r2SCAN gives Ga hopping between interstitial positions in Ni₂Si (space group Pnma, no. 62) (axes b < a < c) a Bader charge on Ga at the saddle point of 0.20 e, a μ(Ga) at the transition state of 0 Bohr magnetons, a saddle-point relaxation volume of 22.3 Å3, a closest Ga-Ni contact in the saddle-point configuration of 2.13 Å and a closest Ga-Si contact in the saddle-point configuration of 2.23 Å. harmonic transition-state theory on RPBE//rev-vdW-DF2 predicts that the reaction SiH2Cl2* → SiHCl2* + H* on Si-terminated MnP-type RhSi(011) (axes b < a < c) precovered with 4.4 PF3 per nm² (1.58 nm² cell) has a base-10 logarithm of the per-site reverse rate constant in s⁻¹ at 300 °C and unit coverages of 11.4 and a log10 γ (reaction probability per gas-phase collision with the surface, no blocking by the layer, 300 °C) of -19.5. TASK gives a Si dangling bond with three N back-bonds where Sb replaces the Si, near the Si₃N₄/Al₀.₂₅Ga₀.₇₅N interface on the polar faces (5.1 Å into the amorphous Si3N4 from interface 2, the N face, (000-1), of Al0.25Ga0.75N against Si3N4) (remark: one site in one model; one charge is only metastable; the glass itself may hold the carrier; involves a charge at which the stack's own anions bond to each other; its depth differs with its charge; the same calculation in HSE06 missed its lab check) an ε(+2/0) − E_VBM, Al₀.₂₅Ga₀.₇₅N of 0.49 eV. PBEsol gives Ti₄₈Si₁₂N₄₀ in the amorphous state (melt-quenched) (remark: a learned potential made the glass) a minimum Si–Si interatomic distance of 2.30 Å, a d_min(Si–N) of 1.72 Å, a d_min(Si–Ti) of 2.42 Å, a minimum N–N interatomic distance of 2.43 Å, a d_min(N–Ti) of 1.87 Å and a minimum Ti–Ti interatomic distance of 2.52 Å. HSE06 gives interstitial Al in zinc-blende InP (space group F-43m) (in the lowest form on its migration path) (remark: a rival form or path lies close; the same calculation in r2SCAN missed its lab check) a relaxation volume for q = +1, EF at the VBM of 22.5 Å3 and a relaxation volume in charge state +1 with the Fermi level at the conduction band minimum of 36.7 Å3. DD-RSH-CAM gives a Hf-for-Al substitution (Hf_{Al}) in ordered Ga₀.₂₅Al₀.₇₅P (space group P-43m, no. 215) (an ordered alloy) (remark: spin-orbit coupling matters here, and is left out; less sure for a partly filled d or f shell; this method missed its lab check) a (+1/0) level relative to the valence band maximum of 1.95 eV and a (+1/0) level's depth below the conduction band minimum of 0.51 eV. r2SCAN on HSE06 geometries predicts that a Ga-for-Si substitution adjacent to an interstitial Li atom (Ga_{Si}–Liᵢ) in low quartz (SiO₂) (charge -1, spin 1/2, about C1 symmetry, nucleus: O with 1 Si at 1.57 Å and 1 Ga at 1.88 Å, 1.88 Å from the atom with the most spin) (remark: this charge is never the stable one; the sign means little, as η is near 1) has a ¹⁷O quadrupole coupling constant of -2.88 MHz. ωB97X-D3(BJ) predicts that the product complex of the gas-phase ligand exchange RuF5 + SiH3N(CH3)2 → Ru(N(CH3)2)F4 + SiH3F (quartet) has a d(Ru–F) for the bond broken by the reaction of 2.15 Å, a MBO(Ru–F) for the bond broken during the reaction of 0.24, a d(Si–N) for the bond broken by the reaction of 4.75 Å, a MBO(Si–N) for the bond broken during the reaction of 0.00, a Ru–N separation for the bond created by the reaction of 2.00 Å and a Mayer bond order for the ruthenium–nitrogen bond established in the course of the reaction of 0.71. PBEsol gives the band of the Ir-F stretch of F bonded to Ir and Mo (2 modes per cell) at the reacting site after the step MoF6 → MoF5* + F* on bare Ir(111) (1.0 nm² cell) (remark: the product may have lower forms) an average bond length for the stretching mode of 2.100 Å. PBEsol gives Ir single adatom on one-layer WSe₂, 3% biaxial stretch (remark: the same calculation in r2SCAN+rVV10 missed its lab check on metal adatoms) a ΔE_ads from the free atom (negative = exothermic) of -3.649 eV. DD-PBE0 on HSE06 geometries gives a Mg-for-Hf substitution adjacent to an O vacancy (Mg_{Hf}–V_{O}) in ordered Hf₀.₅Zr₀.₅O₂ (space group Pc, no. 7) (polar orthorhombic phase, Hf and Zr in alternate (001) planes, charge +1, spin 1/2, on the O site with 2 Hf and 1 Zr at a mean 2.11 Å, about C1 symmetry, nucleus: Zr with 7 O at 2.10 to 2.22 Å, 2.15 Å from the atom with the most spin) (remark: this charge is never the stable one; the isotropic part lacks core polarization) a ⁹¹Zr anisotropic hyperfine coupling constant b (A∥ = a + 2b) of 0.52 MHz. harmonic transition-state theory on r2SCAN+rVV10//rev-vdW-DF2 predicts that the reaction Al(CH3CH(CH2)CH3)2(Cp)* → Al(CH3CH(CH2)CH3)(Cp)* + CH3CH(CH2)CH3* on Al/Cu-terminated η2-CuAl(001) (axes b < c < a) (remark: the same calculation in rev-vdW-DF2 missed its lab check on barriers) has a base-10 logarithm of the per-site reverse rate constant in s⁻¹ at 300 °C and unit coverages of 9.2 and a log10 of the reactive sticking coefficient at 300 °C of 0.0. r2SCAN+rVV10 on rescaled rev-vdW-DF2 geometries gives Nb in place of one Ru atom 4.4 Å below the Ru(10-11) surface (remark: the same calculation in rev-vdW-DF2 missed its lab check on pure metals) a substitution energy of Nb for Ru relative to bulk Nb and bulk Ru of -0.65 eV. r2SCAN predicts that the nearest metal to an H on metal at an O vacancy holding two H (charge 0) in amorphous oxide of Ga and Zn in the atomic ratio 1:1 (remark: such values missed their lab check; a learned potential made the glass; some sites include a lasting rearrangement of the glass) has a maximum absolute ⁷¹Ga quadrupolar coupling constant C_Q among 9 sites where that atom is Ga of 32.4 MHz, a SD (1σ) of absolute ⁷¹Ga C_Q values (9 Ga sites) of 7.3 MHz, a mean ⁷¹Ga quadrupolar coupling strength C_Q (magnitude) over 6 sites bonded to 3 O and 1 H of 20.4 MHz and a mean ⁷¹Ga quadrupolar coupling strength C_Q (magnitude) over 3 sites bonded to 4 O and 1 H of 19.2 MHz. r2SCAN predicts that a Hf-for-Si substitution adjacent to a Hf-for-Si substitution (Hf_{Si}–Hf_{Si}) in beta-Si₃N₄ (in its lowest form at each charge) (remark: not checked against measurements) has a relaxation volume for q = -1, EF at the VBM of 25.3 Å3 and a relaxation volume in charge state -1 with the Fermi level at the conduction band minimum of 22.9 Å3. HSE06//r2SCAN+rVV10 gives the reaction HBr(g) → HBr(surface, split or whole) on initially bare Cu2O(111), after adsorbing 2.4 HBr per nm² (1.24 nm² cell) (remark: not checked against measurements; a rebuilt layer, which a real surface needn't reach) a mean reaction energy between zero coverage and this coverage of -1.93 eV and a mean energy change of the reaction on going from 0.8 nm⁻² to this coverage of -2.05 eV.